## the reaction Ir(EtCp)(chd)* → Ir(cyclo[C(CHCH3)CHCHCHCH])(chd)* + H* on Ir(111) precovered with 5.0 O per nm², 1.61 nm² cell, chd: 1,3-cyclohexadiene
harmonic transition-state theory on rev-vdW-DF2 results
remark: this method missed its lab check on clean surfaces' barriers; an adsorbed state may be short-lived; may be too fast, as any rise to the separated fragments isn't counted
log10 of the rate constant of the forward reaction in s⁻¹ at 200 °C: 7.1
log10 of the rate constant of the forward reaction in s⁻¹ at 300 °C: 8.0
log10 of the rate constant of the forward reaction in s⁻¹ at 400 °C: 8.7

## reaction Sc(Me-amd)* + H* → Sc* + HMe-amd* on Al/Sc-terminated Al3Sc(111), HMe-amd: N,N'-dimethylacetamidine, Me-amd: N,N'-dimethylacetamidinate
harmonic transition-state theory on RPBE//rev-vdW-DF2 results
remark: the saddle is only one stage's, and another may be higher; the barrier may be too low, as DFT didn't follow the whole path; DFT didn't follow the whole path
log10 of the site-normalized forward rate constant in s⁻¹ at unit coverages, 200 °C: -16.7
log10 of the site-normalized forward rate constant in s⁻¹ at unit coverages, 300 °C: -11.8
log10 of the site-normalized forward rate constant in s⁻¹ at unit coverages, 400 °C: -8.4
log10 of the reverse reaction rate per site in s⁻¹ at unit coverages and 300 °C: 10.3

## elementary step CH$_{3}$N* + * → CH$_{3}$* + N* on TaSi$_{2}$(10$\bar{1}$2) with Si termination
harmonic transition-state theory on optB88-vdW//rev-vdW-DF2 results
remark: the same calculation in rev-vdW-DF2 missed its lab check on barriers; the surface itself rearranges
log10 of the rate constant of the forward reaction in s⁻¹ at 200 °C: -4.5
log10 of the rate constant of the forward reaction in s⁻¹ at 300 °C: -1.2
log10 of the rate constant of the forward reaction in s⁻¹ at 400 °C: 1.0
log10 of the reverse reaction rate per site in s⁻¹ at unit coverages and 300 °C: -4.5

## the reaction (CH3)3CNH* → (CH3)3CN* + H* on Si-terminated Mo5Si3(110)
harmonic transition-state theory on r²SCAN+rVV10//rev-vdW-DF2 results
remark: the same calculation in rev-vdW-DF2 missed its lab check on barriers
log10 of the rate constant of the forward reaction in s⁻¹ at 200 °C: 1.2
log10 of the rate constant of the forward reaction in s⁻¹ at 300 °C: 3.3
log10 of the rate constant of the forward reaction in s⁻¹ at 400 °C: 4.8
log10 of the reverse reaction rate per site in s⁻¹ at unit coverages and 300 °C: -0.7

## bond scission in adsorbed SiCl$_{2}$ yielding SiCl* + Cl* on the Ni/Si termination of NiSi(010) (Miller indices for b < a < c)
harmonic transition-state theory on RPBE//rev-vdW-DF2 results
remark: the surface itself rearranges
log10 of the rate constant of the forward reaction in s⁻¹ at 200 °C: 8.1
log10 of the rate constant of the forward reaction in s⁻¹ at 300 °C: 8.9
log10 of the rate constant of the forward reaction in s⁻¹ at 400 °C: 9.4
log10 of the reverse reaction rate per site in s⁻¹ at unit coverages and 300 °C: 4.9
log10 γ at 300 °C, γ = reaction probability per gas-surface collision: 0.0

## HF(a) → F(a) + H(a) dissociation step on the Si-terminated (112) facet of tetragonal WSi$_{2}$
harmonic transition-state theory on rev-vdW-DF2 results
remark: this method missed its lab check on barriers
log10 of the rate constant of the forward reaction in s⁻¹ at 200 °C: 9.1
log10 of the rate constant of the forward reaction in s⁻¹ at 300 °C: 9.5
log10 of the rate constant of the forward reaction in s⁻¹ at 400 °C: 9.8
log10 of the reverse reaction rate per site in s⁻¹ at unit coverages and 300 °C: -7.5
log10 γ at 300 °C, γ = reaction probability per gas-surface collision: -2.3

## Mo(cyclo-CCHCHCHCHCH)(CO)3* → Mo(CO)3* + cyclo-CCHCHCHCHCH* on Mo(110)
harmonic transition-state theory on optB88-vdW//rev-vdW-DF2 results
remark: the same calculation in rev-vdW-DF2 missed its lab check on barriers
log10 of the rate constant of the forward reaction in s⁻¹ at 200 °C: 6.9
log10 of the rate constant of the forward reaction in s⁻¹ at 300 °C: 7.8
log10 of the rate constant of the forward reaction in s⁻¹ at 400 °C: 8.4
log10 of the reverse reaction rate per site in s⁻¹ at unit coverages and 300 °C: 5.8

## CNH(a) → NH(a) + C(a) on the ruthenium (0001) surface
harmonic transition-state theory on r²SCAN+rVV10//rev-vdW-DF2 results
remark: the same calculation in rev-vdW-DF2 missed its lab check on barriers
log10 of the rate constant of the forward reaction in s⁻¹ at 200 °C: 2.8
log10 of the rate constant of the forward reaction in s⁻¹ at 300 °C: 4.5
log10 of the rate constant of the forward reaction in s⁻¹ at 400 °C: 5.7
log10 of the reverse reaction rate per site in s⁻¹ at unit coverages and 300 °C: -4.8